Computed values

| Crystal | Space group | Method | Result |
|---|---|---|---|
| Y2InP | R-3m | r2SCAN+rVV10 | Y 4d orbital occupancy per atom 2.0; In 5s orbital occupancy per atom 1.3; normalized first moment of the occupied In 5s projected density of states about E<sub>F</sub> -5.14 eV; In 5p orbital occupancy per atom 2.2; normalized first moment of the occupied In 5p projected density of states about E<sub>F</sub> -1.34 eV; P 3p orbital occupancy per atom 3.9 |
| CuPS | No. 62 | r²SCAN | Cu 3d orbital occupancy per atom 9.7; normalized first moment of the occupied Cu 3d projected density of states about E<sub>F</sub> -2.99 eV; P 3p orbital occupancy per atom 3.3; S 3p orbital occupancy per atom 4.7; normalized first moment of the occupied S 3p projected density of states about E<sub>F</sub> -4.87 eV |
| CsRbCuF<sub>4</sub> | No. 63 | r2SCAN+U | F 2p orbital occupancy per atom 5.8; F 2p-band center vs. VBM (occupied states) -2.86 eV |
| NbV<sub>2</sub>Pd<sub>9</sub> | No. 123 | r²SCAN | Nb 4d orbital occupancy per atom 4.0; normalized first moment of the occupied Nb 4d projected density of states about E<sub>F</sub> -3.47 eV; V 3d orbital occupancy per atom 3.6; normalized first moment of the occupied V 3d projected density of states about E<sub>F</sub> -1.94 eV; Pd 4d orbital occupancy per atom 9.3; normalized first moment of the occupied Pd 4d projected density of states about E<sub>F</sub> -3.37 eV |
| Bi<sub>2</sub>GeTe<sub>4</sub> | No. 166 | r2SCAN+rVV10 | Te 5s orbital occupancy per atom 1.8; Te 5s-band center vs. VBM (occupied states) -10.92 eV; Te 5p orbital occupancy per atom 4.3; Te 5p-band center vs. VBM (occupied states) -2.42 eV |
| V<sub>3</sub>CrAl | No. 12 | r²SCAN | V 3d orbital occupancy per atom 3.9; normalized first moment of the occupied V 3d projected density of states about E<sub>F</sub> -1.46 eV; Cr 3d orbital occupancy per atom 5.2; normalized first moment of the occupied Cr 3d projected density of states about E<sub>F</sub> -1.75 eV; Al 3p orbital occupancy per atom 2.6; normalized first moment of the occupied Al 3p projected density of states about E<sub>F</sub> -2.78 eV |
| SrAgAu<sub>2</sub>In | No. 119 | r²SCAN | Ag 4d orbital occupancy per atom 9.8; normalized first moment of the occupied Ag 4d projected density of states about E<sub>F</sub> -4.81 eV; Au 5d orbital occupancy per atom 9.8; normalized first moment of the occupied Au 5d projected density of states about E<sub>F</sub> -4.66 eV; In 5s orbital occupancy per atom 1.5; normalized first moment of the occupied In 5s projected density of states about E<sub>F</sub> -5.42 eV |
| Mn(SO<sub>4</sub>)F | No. 15 | r2SCAN+U | Mn 3d orbital occupancy per atom 4.8; Mn 3d-band center vs. VBM (occupied states) -3.93 eV; S 3p orbital occupancy per atom 1.2; S 3p-band center vs. VBM (occupied states) -6.97 eV; O 2p orbital occupancy per atom 4.9; O 2p-band center vs. VBM (occupied states) -3.74 eV |
| Ca<sub>2</sub>Ga<sub>2</sub>SiO<sub>6</sub>(OH)<sub>2</sub> | No. 121 | r²SCAN | Si 3p orbital occupancy per atom 0.9; Si 3p-band center vs. VBM (occupied states) -4.07 eV; O 2p orbital occupancy per atom 5.1; O 2p-band center vs. VBM (occupied states) -2.07 eV |
| RbNa<sub>2</sub>VS<sub>4</sub> | No. 121 | r2SCAN+rVV10 | Rb 4p orbital occupancy per atom 6.0; Rb 4p-band center vs. VBM (occupied states) -9.79 eV; V 3d orbital occupancy per atom 3.7; V 3d-band center vs. VBM (occupied states) -2.15 eV; S 3p orbital occupancy per atom 4.9; S 3p-band center vs. VBM (occupied states) -1.54 eV |
| LaPd<sub>2</sub>Sb | No. 166 | r²SCAN | La 5d orbital occupancy per atom 2.0; normalized first moment of the occupied La 5d projected density of states about E<sub>F</sub> -2.80 eV; La 4f orbital occupancy per atom 0.2; normalized first moment of the occupied La 4f projected density of states about E<sub>F</sub> -2.35 eV; Pd 4d orbital occupancy per atom 9.4; normalized first moment of the occupied Pd 4d projected density of states about E<sub>F</sub> -3.33 eV |
| Rb<sub>2</sub>Mg<sub>3</sub>CdF<sub>12</sub> | No. 166 | r²SCAN | Rb 4p orbital occupancy per atom 6.0; Rb 4p-band center vs. VBM (occupied states) -7.37 eV; Cd 4d orbital occupancy per atom 9.6; Cd 4d-band center vs. VBM (occupied states) -6.31 eV; F 2p orbital occupancy per atom 5.7; F 2p-band center vs. VBM (occupied states) -1.58 eV |
| Ca<sub>3</sub>Pt<sub>4</sub>Zn<sub>7</sub> | No. 12 | r²SCAN | Pt 5d orbital occupancy per atom 9.5; normalized first moment of the occupied Pt 5d projected density of states about E<sub>F</sub> -3.22 eV; Zn 3d orbital occupancy per atom 10; normalized first moment of the occupied Zn 3d projected density of states about E<sub>F</sub> -7.40 eV |
| Zn<sub>8</sub>TeSe<sub>7</sub> | No. 216 | r²SCAN | Zn 3d orbital occupancy per atom 10; Zn 3d-band center vs. VBM (occupied states) -6.58 eV; Te 5s orbital occupancy per atom 1.9; Te 5s-band center vs. VBM (occupied states) -10.90 eV; Te 5p orbital occupancy per atom 5.1; Te 5p-band center vs. VBM (occupied states) -2.06 eV |
| BaBeUS4 | P21/m | r²SCAN | Ba 5p orbital occupancy per atom 6.0; Ba 5p-band center vs. VBM (occupied states) -12.95 eV; U 6d orbital occupancy per atom 2.2; U 5f orbital occupancy per atom 2.9; U 5f-band center vs. VBM (occupied states) -0.74 eV; S 3p orbital occupancy per atom 4.7 |
| Ba<sub>2</sub>Mg<sub>6</sub>AgGa | No. 166 | r²SCAN | Ga 4p orbital occupancy per atom 4.0; normalized first moment of the occupied Ga 4p projected density of states about E<sub>F</sub> -1.94 eV |